{"formula": "parallel bilayer of CdI2-type ZnBr2 on GaSe in AbbA AbC stacking", "case": "sites lettered from the bottom, anions in capitals, strained to a common lattice", "xc": "r2SCAN+rVV10", "remark": "not checked against measurements", "total energy with respect to AbbA BcA stacking [meV per unit cell]": 58.51, "spacing of the atomic planes bounding the van der Waals gap [angstrom]": 3.914, "potential step (top vacuum minus bottom vacuum) [mV]": 24.7}